Computed values

[HSE06] zinc-blende ZnSe, interstitial lithium (Liᵢ) diffusion, singly positive: 3D migration energy barrier E_m = 0.48 eV
[RPA+ on r²SCAN's orbitals] zinc-blende gallium arsenide, interstitial tin (Snᵢ) diffusion, doubly positive: energy barrier for migration in three dimensions = 1.18 eV